First-principles data

Zr2Hf3TiO2 (Imm2, #44) by vdW-DF2 -> heat of formation -1.45 eV/atom